BiSe2 in P-1, #2, at 4 gigapascals
functional: rVV10
volume per atom: 27 Å³ per atom

Pb4GeS5 in I4, -2.4% biaxial strain in the (001) plane
functional: r²SCAN
cell length a: 9.069 Å
cell parameter along the c axis: 6.008 Å
mass density: 7.135 g/cc
mean nearest-neighbour distance: 2.726 Å
shortest Pb nearest-neighbour distance: 2.870 Å
longest Pb–X distance (X = first-shell neighbor): 3.109 Å